First-principles data

PBE0 gives the (F_O + C_O) complex in monoclinic hafnium oxide in #14 (remark: C_O–F_O(+7) has rearranged away from the named sites; C_O–F_O(+7) may not be converged; the host may rearrange around C_O(+6); C_O(+6) may not be converged) an Eb for (C_O–F_O)⁷⁺ from C_O⁶⁺ + F_O⁺ (energy released on pairing) of -1.21 eV.